r2SCAN+U gives the strontium iron palladium oxide Sr3Fe2PdO9 [P-3m1, No. 164] a bulk modulus B0 of 158 GPa.
r2SCAN gives the Ca-Y-Ga compound Ca2YGa6 [P6/mmm, No. 191] a bulk modulus B0 of 61 GPa.
r2SCAN gives ordered Hf0.5Ti0.5Zn2 [Pmmm, No. 47] a bulk modulus B0 of 116 GPa.
r2SCAN+U gives Co3O2(BO3) ludwigite a bulk modulus B0 of 189 GPa.